DFT results

rev-vdW-DF2 predicts that the reaction Ir(cyclo[CCH2CH2CHCHCH2CH2CH])* → Ir* + cyclo[CCH2CH2CHCHCH2CH2CH]* on Ir(111) precovered with 3.9 C per nm² (1.03 nm² cell) (remark: the layer rearranges into a higher form than its reference, and a lower one may exist; the search may have missed a lower arrangement of the layer; a lower path may have been missed; DFT didn't follow the whole path) has a length of the breaking Ir-C bond in the transition state of 2.49 Å, a TS imaginary mode frequency with a frozen slab (absolute value) of 185 cm-1, a Q_ads^TS (Bader, net) of -0.01 e and a zero-point energy correction to the forward activation energy of -0.12 eV.
rev-vdW-DF2 gives Ir(CH2CCH2)* dissociation into Ir* and CH2CCH2* on Si-terminated IrSi(011) (b < a < c setting) (remark: DFT didn't follow the whole path) a length of the breaking Ir-C bond in the transition state of 3.44 Å, a TS imaginary mode frequency with a frozen slab (absolute value) of 88 cm-1, a Q_ads^TS (Bader, net) of -2.23 e and a zero-point energy correction to the forward activation energy of -0.03 eV.